Simulation summary

ZrHf2S2Se4 (space group Cm), atomically thin sheet, thickness 1 layer by optB88-vdW -> IP 6.11 eV
germanium, (001) slab, H-passivated thin film, t = 8.6 Å by GGA-PBE -> IP 4.85 eV
4H-tin disulfide, atomically thin sheet, thickness of 3 layers by HSE06@PBE -> IP 7.25 eV; vs experiment: SnS2 (P-3m1): ionisation energy = 6.44 eV (single crystal, 300 K, slight surface contamination, possible band bending, XPS)
Bi2SSe2 (space group R-3m), sheet, 2 layers by LDA -> IP 5.86 eV